Compound; Space group; Case; Theory; Result
LaCuAlSi2; I4mm; -; DFT-r2SCAN; "resistivity from phonons at 300 K (in the basal plane) 14.80 μΩ cm; resistivity from phonons at 300 K (along c) 49.09 μΩ cm; electron-phonon coupling constant λ 0.426; electrons' mean free path at 300 K 10.08 nm"
AlSiCN; P3m1; at 8 gigapascals; G0W0+BSE; refractive index at 589 nm with excitons 2.453